r²SCAN gives Hf3Ni2Rh (Cmmm) a plasma frequency of 4.29 eV, a rms Fermi velocity of 4.17 ×10⁵ m/s, a resistivity times mean free path of 11.7 ×10⁻¹⁶ Ω m², a lowest plasma frequency of 3.15 eV, a highest plasma frequency of 5.53 eV and a resistivity times mean free path along best axis of 7.33 ×10⁻¹⁶ Ω m².